Crystal  Case  Theory  Remark  Bader charge q of the silicon atom [e]  sum of the Bader charges of the ligands [e]  Outward displacement of the Si atom [Å]  Shortest Si-surface bond distance, d_min [Å]  Residual coordination number of the Si atom to the surface
non-crystalline SiO2 with 4.1 F atoms per square nanometre  top Si atom (originally bonded to 3 O and 1 F) carrying 1 CH3 (the surface has 1 F fewer), 1.45 nm² cell  r2SCAN+rVV10  one patch of a glass that a learned potential made  3.26  -0.70  0.05  1.63  3